DFT results

formula & symmetry & functional & r2SCAN electron-phonon resistivity at 300 K in the lowest-resistivity direction [μΩ cm] \\
\hline
PtBe$_4$Al & No. 166 & r2SCAN meta-GGA & 10.55 \\